DFT results

| formula | space group | method | volume [Å³/atom] |
|---|---|---|---|
| AlB$_3$Sb$_2$As$_2$ | Cmm2 | PET-OMAD-S+D3(BJ) (machine-learned potential) | 17.6 |